DFT results

NbSnPt2Se8 (space group #10) was studied in optB88-vdW, where its computed bandgap energy equals 0.00 eV.
Within HSE12, YPd2Al (space group P63/mmc) (at 6 GPa) is found to have a computed bandgap energy of 0.00 eV.
HfZrRu2Sb2 (space group P-4m2) was studied in hybrid DFT (HSE06), where its computed bandgap energy equals 0.00 eV.
Within GFN1-xTB (tight binding), ordered Si0.5Ge0.5 (space group #4) (-1% strain applied along the [100] axis) is found to have a computed bandgap energy of 0.70 eV. In experiments on Si0.5Ge0.5 (alloy, amorphous), the optical gap is 1.43 eV (film, hydrogenated a-Si,Ge:H, about 50 at.% Ge, magnetron sputtered, Tauc plot).
Within HISS, HfSe3 (space group #11) (-1% (001) biaxial strain) is found to have a computed bandgap energy of 1.10 eV. When unstrained HfSe3 (ZrSe3 type, P21/m) is measured, the optical gap is 1.02 eV (diffuse reflectance spectroscopy).
Within PBEsol+DMFT, PtNiS4 (space group #12) is found to have a computed bandgap energy of 0.00 eV.
Within hybrid DFT (HSE06), BaLaZn2Ga2 (space group #164) is found to have a computed bandgap energy of 0.00 eV.
CrSe (space group #194) was studied in TM, where its computed bandgap energy equals 0.00 eV.